N vacancy plus F close to the interface between Al₂O₃ and the (0001) face of GaN, 4.1 Å inside GaN from interface 1, Al₂O₃/GaN on the (0001) Ga face by DFT-HSE06 (remark: one site in one model; not checked against measurements) -> F binding energy (positive if bound) relative to interstitial F 5.1 Å into GaN, Fermi level at the GaN VBM 5.42 eV, binding energy (positive if bound) relative to interstitial F 5.1 Å into the GaN, Fermi level at mid-gap of GaN 4.79 eV, E_bind(F) w.r.t. F_i 5.1 Å into GaN, positive if bound, EF at CBM(GaN) 2.39 eV